Within r²SCAN, an N vacancy plus O close to the interface between Si3N4 and a polar face of Al0.25Ga0.75N (1.4 Å inside the a-Si3N4 layer, measured from interface 2 with the N-face (000-1) of Al0.25Ga0.75N) (remark: one site in one model; shallow levels aren't counted) is found to have a stable charge with the Fermi level at the VBM of Al0.25Ga0.75N of 1 e and a stable charge with the Fermi level at the CBM of Al0.25Ga0.75N of -1 e.

an N dangling bond (backed by three Ga) with added F near the interface of SiO2 on the polar faces of Al0.25Ga0.75N (1.1 Å into the Al0.25Ga0.75N from interface 2, the N face, (000-1), of Al0.25Ga0.75N against SiO2) was studied in HISS (remark: one site in one model; shallow levels aren't counted; a lower structure may be missing; the passivant also bonds to other atoms; the passivant doesn't stay bonded at the defect; the defect moves or rebonds away from this site; a nearby site is lower; a lower state of another sort isn't counted), where its stable charge with the Fermi level at the VBM of Al0.25Ga0.75N equals 1 e and its stable charge with the Fermi level at the CBM of Al0.25Ga0.75N equals -2 e.